DFT results

Formula  Space group  Case  Functional  Remark  Result
Mg3ScZn8  P3m1  neutral V_Mg defect (next to 4 Mg and 12 Zn), 36 atoms/cell  DFT-PBEsol  -  DOS near EF (about ±0.4 eV) 0.373 states/eV per atom
FeSc6Zn5  C2/m  Lu_Sc defect (next to 1 Fe, 6 Sc and 7 Zn), 1 out of 12  hybrid DFT (HSE06)  -  DOS near EF (about ±0.4 eV) 0.463 states/eV per atom
BCr2  I4/mcm  -  DFT-PBEsol  -  DOS near EF (about ±0.4 eV) 0.821 states/eV per atom
GeTi3  Pm-3n  Zn_Ge defect, 1 out of 8  DFT (r2SCAN)  -  DOS near EF (about ±0.4 eV) 1.298 states/eV per atom
CuGe2P3  Imm2  neutral V_Cu defect, 30 atoms/cell  BEEF-vdW  -  DOS near EF (about ±0.4 eV) 0.132 states/eV per atom
LaRu2GeSi  I4mm  neutral Ge-on-Si antisite, 25-atom cell  hybrid DFT (HSE06)  -  DOS near EF (about ±0.4 eV) 0.350 states/eV per atom
Heusler Fe2GaTi  -  neutral V_Ga defect, 32 atoms/cell  BEEF-vdW  -  DOS near EF (about ±0.4 eV) 0.734 states/eV per atom; spin polarisation of the electronic states near the Fermi level -35.98 %; total magnetization of the cell 11.55 μB; largest atomic spin magnetic moment 1.709 μB
BIn3Sb2As2  Cmm2  -  PBEsol+D3(BJ)  -  DOS near EF (about ±0.4 eV) 0.155 states/eV per atom
AlNV2  P63/mmc  -  r2SCAN+D3(BJ)-ATM  -  DOS near EF (about ±0.4 eV) 0.684 states/eV per atom
AuPd2SbSn  P3m1  neutral Au_Sb defect, 30 atoms/cell  hybrid DFT (HSE06)  -  DOS near EF (about ±0.4 eV) 0.274 states/eV per atom
CuPdRhTi  Pmmm  -  optPBE-vdW  -  DOS near EF (about ±0.4 eV) 0.442 states/eV per atom
RhCo7  P-6m2  Al substituting for Co (site 1 of 3), 1 in 21  optB88-vdW  -  DOS near EF (about ±0.4 eV) 1.175 states/eV per atom; spin polarisation of the electronic states near the Fermi level -26.37 %; total magnetization of the cell 31.49 μB; largest atomic spin magnetic moment 1.610 μB
Nb6Sn6Sr  P6/mmm  neutral Sr_Sn defect (site 3 of 3), 26 atoms/cell  DFT-PBEsol  -  DOS near EF (about ±0.4 eV) 0.573 states/eV per atom
SrPt3P  C2/m  K substituting for Sr, 1 in 6  r2SCAN+rVV10+SOC  doubtful: the cells may differ in a second way, such as a distortion that only some of them made, so their differences needn't come from the stated change  DOS near EF (about ±0.4 eV) 0.342 states/eV per atom
Fe3Mn  P4/mmm  Cr_Mn defect, 25% Cr doping  DFT-PBEsol  doubtful  DOS near EF (about ±0.4 eV) 0.995 states/eV per atom; spin polarisation of the electronic states near the Fermi level 31.21 %; total magnetization of the cell 27.35 μB; largest atomic spin magnetic moment 2.351 μB
Te3TiZr  P-1  Se_Te defect (4-fold site), 1 out of 18  DFT-PBEsol  -  DOS near EF (about ±0.4 eV) 0.685 states/eV per atom